Calculated properties

## Y,Nb-codoped polar orthorhombic ZrO2 (Pca2₁) with 12.5% Y and 12.5% Nb on the cation sites, stress-free, one quasi-random Zr24Y4Nb4O64 cell
DFT-HSE06 results
⟨ε^S⟩, static relative permittivity: 28.8
static k value along the long a-axis at fixed strain: 22.3
static dielectric constant along b at fixed strain: 30.5
clamped static relative permittivity along the polar axis c: 33.6

## Cl_O in amorphous In-Ga-Zn-O (In:Ga:Zn = 2:1:1), Fermi level at the conduction band minimum, against ½Cl2 and ½O2
DFT-HSE06 results
remark: a learned potential made the glass; not checked against measurements; some of its traps are shallow in r2SCAN, and may ionise in a larger cell
σ of the defect formation energy E^f over all sampled sites for q = -1: 0.60 eV

## chain-C6 adsorbed on Rh(111), chain-C6: a chain of bare carbon atoms
rev-vdW-DF2 results
nearest-neighbour C_ads–Rh_surf distance: 1.95 Å
maximum C-C bond length within the adsorbate: 1.35 Å

## the reaction CH2C(CH)CH2* → CH2C(C)CH2* + H* on Ru(10-11)
optB88-vdW//rev-vdW-DF2 results
remark: the same calculation in rev-vdW-DF2 missed its lab check
activation barrier relative to the adsorbed reactant: 0.33 eV

## low-density amorphous InGaZnO4 (5.24 g/cm³), O atom (bonded to 3 In; 3.49 Å from the defect) at interstitial H (charge -1; as H on metal; nearest metals Ga at 1.6 Å, Ga at 2.5 Å, In at 2.7 Å, Ga at 3.2 Å and Ga at 3.8 Å)
DFT-r2SCAN results
remark: such values missed their lab check; a learned potential made the glass; usually not the lowest form at this charge
¹⁷O quadrupole coupling C_Q (eQV_zz/h): 5.73 MHz
electric-field-gradient (EFG) asymmetry η: 0.39

## gas-phase dissociative ionization e⁻ + GaMe2(dmae) → GaMe2 + dmae⁺ (rearranged) + 2 e⁻, dmae: 2-dimethylaminoethoxo
ωB97M-V//ωB97X-D3(BJ) results
remark: not checked against measurements
0 K thermochemical threshold energy: 9.56 eV

## 180° DW on (010) in o-Zr0.929Ti0.071O2 (Pca21), with the tetragonal pattern reversed and the polar layers in register, which is locally Pbca, one random arrangement of 168 sites
r²SCAN+rVV10 results
single-domain lattice parameter a: 5.263 Å
lattice constant b (of a single domain): 5.037 Å
monodomain lattice parameter c: 5.066 Å

## SiFN(CH3)2(a) → N(CH3)2(a) + SiF(a) on the Si-terminated (111) surface of TiSi2 with the C54 structure
r²SCAN+rVV10//rev-vdW-DF2 results
remark: the same calculation in rev-vdW-DF2 missed its lab check
activation barrier relative to the adsorbed reactant: 0.58 eV